Computed values

amorphous InGaZnO4 of low density (5.24 g/cm³), O atom (neighbours Zn at 1.90 Å (which has 4 O), Ga at 1.92 Å (4 O), Zn at 2.02 Å (4 O), Zn at 2.04 Å (4 O)), defect-free, quenched sample 7, 1 eV broadening, energy scale calibrated to ZnO's measured peak by r2SCAN with a full core hole (remark: such values missed their lab check; a learned potential made the glass) → onset of the O K-edge absorption (where the cross-section reaches 0.25 Mb) 532.74 eV, centroid of the O K-edge absorption (over 528 to 548 eV) 538.71 eV, peak energy of the O K-edge absorption (the only peak) 535.5 eV